Computed values

rev-vdW-DF2 on r2SCAN+rVV10 geometries gives lone manganese atom on a free-standing one-layer 1H-WSe<sub>2</sub> membrane with a small pore of two neighbouring missing Se columns (remark: not checked against measurements; assumes that the spin changes freely; leaving the opening costs more) a through-plane migration barrier across the sheet from the landing site of 1.02 eV and an out-of-plane migration barrier through the layer, starting at the deepest site of 0.75 eV.

HSE06+rVV10 on r2SCAN+rVV10 geometries predicts that single Re atom on freestanding pristine monolayer 1T-HfS<sub>2</sub> (remark: not checked against measurements) has a through-plane migration barrier across the sheet from the landing site of 1.95 eV.

RPBE on rev-vdW-DF2 geometries gives K/1H-NbS<sub>2</sub> free-standing monolayer with one S2 double vacancy, both S atoms of a column removed (one K atom) (remark: not checked against measurements) a through-plane migration barrier across the sheet from the landing site of 4.15 eV.

rev-vdW-DF2 on r2SCAN+rVV10 geometries gives one Cu atom on free-standing monolayer h-BN with a six-atom hole (one ring) whose 6 rim atoms each carry one H (remark: not checked against measurements) a through-plane migration barrier across the sheet from the landing site of 0.55 eV.

RPBE on r2SCAN+rVV10 geometries predicts that one Pd atom on an ideal, vacancy-free InSe ML membrane (freestanding) (remark: not checked against measurements; a trap on the path costs more to leave) has a through-plane migration barrier across the sheet from the landing site of 0.40 eV.

r2SCAN+rVV10 predicts that one Cu atom on free-standing graphene with a divacancy rebuilt as three pentagons and three heptagons (remark: not checked against measurements) has a through-plane migration barrier across the sheet from the landing site of 3.36 eV.

RPBE on r2SCAN+rVV10 geometries predicts that single Ga atom on S-deficient freestanding monolayer 1T-PtS<sub>2</sub>, one S atom removed from the top surface (remark: not checked against measurements; a trap on the path costs more to leave; from below, a trap on the path costs more to leave) has a crossing barrier from the upper face to the lower face, with the landed adatom as initial state of 1.70 eV and an energy barrier for penetration through the sheet from below, measured from the landing site of 1.50 eV.

rev-vdW-DF2 on r2SCAN+rVV10 geometries gives single V atom on Se-deficient freestanding monolayer 1T-PtSe<sub>2</sub>, one Se atom removed from the top surface (remark: not checked against measurements; this method shows no barrier at that structure) an energy barrier for penetration through the sheet from below, measured from the landing site of -0.12 eV.

rev-vdW-DF2 predicts that one Ti atom on free-standing pristine monolayer 1H-TaS2 (remark: not checked against measurements) has a through-plane migration barrier across the sheet from the landing site of 3.58 eV.

RPBE on r2SCAN+rVV10 geometries predicts that single manganese adatom on suspended monolayer MoTe<sub>2</sub> (1H polytype) without defects (remark: not checked against measurements; a trap on the path costs more to leave) has a through-plane migration barrier across the sheet from the landing site of 0.82 eV.

r2SCAN+rVV10 predicts that Hf/1H-WSe<sub>2</sub> free-standing monolayer with one Se2 double vacancy, both Se atoms of a column removed (one Hf atom) (remark: not checked against measurements; leaving the opening costs more) has a through-plane migration barrier across the sheet from the landing site of 3.08 eV.

rev-vdW-DF2 on r2SCAN+rVV10 geometries gives Pt adatom on free-standing monovacancy graphene (one C atom missing) (remark: not checked against measurements; leaving the opening costs more) a through-plane migration barrier across the sheet from the landing site of 3.23 eV.

RPBE on r2SCAN+rVV10 geometries predicts that lone niobium atom on a free-standing one-layer 1H-MoS<sub>2</sub> membrane with a top-side S vacancy dimer (remark: not checked against measurements; from below, a trap on the path costs more to leave) has a crossing barrier from the upper face to the lower face, with the landed adatom as initial state of 3.50 eV and an energy barrier for penetration through the sheet from below, measured from the landing site of 0.38 eV.

rev-vdW-DF2 on r2SCAN+rVV10 geometries predicts that one Co atom on an ideal, vacancy-free InSe ML membrane (freestanding) (remark: not checked against measurements; a trap on the path costs more to leave) has a through-plane migration barrier across the sheet from the landing site of 0.51 eV.

HSE06+rVV10 on r2SCAN+rVV10 geometries predicts that one lithium atom on an unsupported 1H-phase MoS<sub>2</sub> monolayer with one sulfur vacancy on the upper side (remark: not checked against measurements; assumes that the spin changes freely) has a crossing barrier from the upper face to the lower face, with the landed adatom as initial state of 4.69 eV and an energy barrier for penetration through the sheet from below, measured from the landing site of 4.62 eV.

r2SCAN+rVV10 predicts that single Ti atom on freestanding graphene with a V3 defect (remark: not checked against measurements; the atom falls into the opening, which then holds it; leaving the opening costs more) has a through-plane migration barrier across the sheet from the landing site of 0.00 eV.

r2SCAN+rVV10 predicts that a single Sc atom on free-standing graphene with an N-doped divacancy (4 rim C atoms replaced by N) (remark: not checked against measurements; leaving the opening costs more) has a through-plane migration barrier across the sheet from the landing site of 1.06 eV.

HSE06+rVV10 on r2SCAN+rVV10 geometries gives a lone Ca atom on free-standing graphene with a triangular tetravacancy (central C and its three neighbours missing) singly H-terminated at its 6 rim sites (remark: not checked against measurements; leaving the opening costs more) a through-plane migration barrier across the sheet from the landing site of 0.49 eV.

HSE06+rVV10 on r2SCAN+rVV10 geometries predicts that Ti single atom on free-standing 1L 1H-MoS<sub>2</sub> with an opposite-face S divacancy at minimum separation, at 6% biaxial tensile strain (remark: not checked against measurements; the saddle is unconfirmed; assumes that the spin changes freely; leaving the opening costs more) has a through-plane migration barrier across the sheet from the landing site of 1.12 eV.

HSE06+rVV10 on r2SCAN+rVV10 geometries predicts that lone tin atom on a free-standing one-layer 1H-WSe<sub>2</sub> membrane with a top-side Se vacancy dimer (remark: not checked against measurements) has a crossing barrier from the upper face to the lower face, with the landed adatom as initial state of 5.33 eV and an energy barrier for penetration through the sheet from below, measured from the landing site of 3.00 eV.

r2SCAN+rVV10 gives one Cd atom on free-standing monolayer h-BN with a four-atom hole (one N and its three neighbours) (remark: not checked against measurements; the atom falls into the opening, which then holds it; leaving the opening costs more) a through-plane migration barrier across the sheet from the landing site of 0.00 eV.

rev-vdW-DF2 on r2SCAN+rVV10 geometries predicts that one Ru atom on free-standing monolayer 1T-PtSe2 with one Se vacancy in the upper face (remark: not checked against measurements; the top is a crossing of two electronic states; this method shows no barrier at that structure) has an energy barrier for penetration through the sheet from below, measured from the landing site of -0.16 eV.

rev-vdW-DF2 on r2SCAN+rVV10 geometries gives single Fe atom on S-deficient freestanding monolayer 1T-SnS<sub>2</sub>, one S atom removed from the top surface (remark: not checked against measurements) a crossing barrier from the upper face to the lower face, with the landed adatom as initial state of 0.54 eV, an energy barrier for penetration through the sheet from below, measured from the landing site of 1.33 eV and an out-of-plane migration barrier through the layer, starting at the deepest site of 1.75 eV.

HSE06+rVV10 on r2SCAN+rVV10 geometries predicts that one Cd atom on free-standing graphene with a single C vacancy (remark: not checked against measurements) has a through-plane migration barrier across the sheet from the landing site of 4.10 eV.

RPBE on r2SCAN+rVV10 geometries predicts that lone iridium atom on a free-standing one-layer 1H-MoS<sub>2</sub> membrane with a top-side S vacancy dimer (remark: not checked against measurements; the highest hop lies on one face, not in the crossing) has a crossing barrier from the upper face to the lower face, with the landed adatom as initial state of 3.24 eV and an energy barrier for penetration through the sheet from below, measured from the landing site of 1.31 eV.

rev-vdW-DF2 on r2SCAN+rVV10 geometries predicts that lone Y adatom on a suspended 1T-PtSe<sub>2</sub> sheet, one layer thick, with a single Pt vacancy (remark: not checked against measurements; may not be converged; the atom pulls one of the sheet's from its place; a trap on the path costs more to leave; leaving the opening costs more) has a crossing barrier from the upper face to the lower face, with the landed adatom as initial state of 3.56 eV and an energy barrier for penetration through the sheet from below, measured from the landing site of 1.17 eV.

HSE06+rVV10 on r2SCAN+rVV10 geometries gives one Pd atom on free-standing graphene with a 21.8° tilt boundary of pentagons and heptagons (remark: not checked against measurements; assumes that the spin changes freely) a through-plane migration barrier across the sheet from the landing site of 7.56 eV.

RPBE on r2SCAN+rVV10 geometries predicts that an isolated Ru atom on suspended defect-free graphene, strained 2% biaxially in tension (remark: not checked against measurements; the saddle is unconfirmed; assumes that the spin changes freely) has a through-plane migration barrier across the sheet from the landing site of 7.15 eV.

rev-vdW-DF2 on r2SCAN+rVV10 geometries predicts that single Bi atom on free-standing monolayer 1H-WS<sub>2</sub> with a V_WS3 vacancy complex (one W and three neighbouring S, cut from the upper face) (remark: not checked against measurements) has a crossing barrier from the upper face to the lower face, with the landed adatom as initial state of 1.73 eV and an energy barrier for penetration through the sheet from below, measured from the landing site of 1.66 eV.

rev-vdW-DF2 on r2SCAN+rVV10 geometries predicts that Pt/1H-MoSe<sub>2</sub> free-standing monolayer with one Se2 double vacancy, both Se atoms of a column removed (one Pt atom) (remark: not checked against measurements; the top is a crossing of two electronic states; leaving the opening costs more) has a through-plane migration barrier across the sheet from the landing site of 1.43 eV.

HSE06+rVV10 on r2SCAN+rVV10 geometries predicts that one Ir atom on suspended single-layer 1H-MoSe<sub>2</sub> containing one Mo vacancy (remark: not checked against measurements; a trap on the path costs more to leave; leaving the opening costs more) has a through-plane migration barrier across the sheet from the landing site of 0.21 eV.

r2SCAN+rVV10 predicts that single Ni atom on free-standing monolayer 1H-MoSe<sub>2</sub> with a V_MoSe6 vacancy complex (one Mo and its six Se neighbours missing) (remark: not checked against measurements; the empty opening is metastable; the atom falls into the opening, which then holds it; leaving the opening costs more) has a through-plane migration barrier across the sheet from the landing site of 0.00 eV.